At the r2SCAN+U level, NaIn2UCl6 (R3) shows a magnitude of the U spin magnetic moment with spin-orbit coupling of 2.60 μ_B and a net μ_spin (SOC) of 2.90 μB per formula unit.